## WSeTe on MoS2
r²SCAN+rVV10 results
adhesion energy: 18.0 meV/Å²
interface spacing: 3.65 angstrom
interfacial dipole step ΔV: -0.140 eV

## magnesium iodide/molybdenum sulfide selenide van der Waals heterostructure
r²SCAN+rVV10 results
adhesion energy: 12.3 meV/Å²
interface spacing: 3.56 angstrom
interfacial dipole step ΔV: -0.131 eV

## SnS on WTeSe
r²SCAN+rVV10 results
adhesion energy: 19.4 meV/Å²
interface spacing: 3.38 angstrom
interfacial dipole step ΔV: -0.0401 eV

## cadmium bromide/MoxW1−xSe2 (x = 0.25) van der Waals heterostructure
r²SCAN+rVV10 results
adhesion energy: 12.7 meV/Å²
interface spacing: 3.55 angstrom
interfacial dipole step ΔV: -0.0400 eV

## bismuth oxychloride/gallium telluride van der Waals heterostructure
r²SCAN+rVV10 results
adhesion energy: 11.3 meV/Å²
interface spacing: 3.58 angstrom
interfacial dipole step ΔV: -0.0268 eV

## gallium germanium telluride/WSeTe van der Waals heterostructure
r²SCAN+rVV10 results
adhesion energy: 14.8 meV/Å²
interface spacing: 3.97 angstrom
interfacial dipole step ΔV: 0.0158 eV

## bismuth oxychloride/germanium selenide van der Waals heterostructure
r²SCAN+rVV10 results
adhesion energy: 14.3 meV/Å²
interface spacing: 3.29 angstrom
interfacial dipole step ΔV: -0.0829 eV

## WSeTe/ZrSeS van der Waals heterostructure
r²SCAN+rVV10 results
remark: unreliable, as it has next to no gap
adhesion energy: 16.0 meV/Å²
interface spacing: 3.60 angstrom
interfacial dipole step ΔV: -0.389 eV

## WSSe/molybdenum diselenide van der Waals heterostructure
r²SCAN+rVV10 results
adhesion energy: 17.5 meV/Å²
interface spacing: 3.54 angstrom
interfacial dipole step ΔV: -0.0316 eV

## HfSSe on WS2
r²SCAN+rVV10 results
adhesion energy: 15.8 meV/Å²
interface spacing: 3.43 angstrom
interfacial dipole step ΔV: 0.0283 eV

## PtTeSe/WSSe van der Waals heterostructure
r²SCAN+rVV10 results
adhesion energy: 16.3 meV/Å²
interface spacing: 3.47 angstrom
interfacial dipole step ΔV: 0.150 eV

## MoS2 on MoSe2
r²SCAN+rVV10 results
adhesion energy: 17.5 meV/Å²
interface spacing: 3.48 angstrom
interfacial dipole step ΔV: 0.0171 eV

## YOI on Mo0.25W0.75Te2
r²SCAN+rVV10 results
adhesion energy: 13.3 meV/Å²
interface spacing: 3.88 angstrom
interfacial dipole step ΔV: -0.0786 eV

## molybdenum sulfide selenide/antimony triiodide van der Waals heterostructure
r²SCAN+rVV10 results
adhesion energy: 12.6 meV/Å²
interface spacing: 3.56 angstrom
interfacial dipole step ΔV: 0.0863 eV

## magnesium hydroxide/In2Se3-tet van der Waals heterostructure
r²SCAN+rVV10 results
adhesion energy: 11.9 meV/Å²
interface spacing: 2.48 angstrom
interfacial dipole step ΔV: -0.116 eV

## zirconium diselenide/bismuth triiodide van der Waals heterostructure
r²SCAN+rVV10 results
adhesion energy: 10.8 meV/Å²
interface spacing: 3.59 angstrom
interfacial dipole step ΔV: 0.0938 eV

## MoS2 on MoSTe
r²SCAN+rVV10 results
adhesion energy: 18.2 meV/Å²
interface spacing: 3.68 angstrom
interfacial dipole step ΔV: 0.158 eV

## PbO on PtS2
r²SCAN+rVV10 results
adhesion energy: 13.5 meV/Å²
interface spacing: 3.44 angstrom
interfacial dipole step ΔV: -0.508 eV

## cadmium chloride/zirconium nitride iodide van der Waals heterostructure
r²SCAN+rVV10 results
adhesion energy: 11.4 meV/Å²
interface spacing: 3.59 angstrom
interfacial dipole step ΔV: -0.0292 eV

## germanium diiodide/molybdenum diselenide van der Waals heterostructure
r²SCAN+rVV10 results
adhesion energy: 13.0 meV/Å²
interface spacing: 3.66 angstrom
interfacial dipole step ΔV: -0.0635 eV

## tin selenide/gallium selenide van der Waals heterostructure
r²SCAN+rVV10 results
adhesion energy: 16.7 meV/Å²
interface spacing: 3.42 angstrom
interfacial dipole step ΔV: 0.0623 eV

## PtSe2 on HgI2
r²SCAN+rVV10 results
adhesion energy: 10.4 meV/Å²
interface spacing: 3.55 angstrom
interfacial dipole step ΔV: 0.0202 eV

## zirconium diselenide/ZrSeS van der Waals heterostructure
r²SCAN+rVV10 results
adhesion energy: 13.6 meV/Å²
interface spacing: 3.34 angstrom
interfacial dipole step ΔV: 0.000897 eV

## tin diselenide/mercuric iodide van der Waals heterostructure
r²SCAN+rVV10 results
adhesion energy: 9.38 meV/Å²
interface spacing: 3.62 angstrom
interfacial dipole step ΔV: 0.0170 eV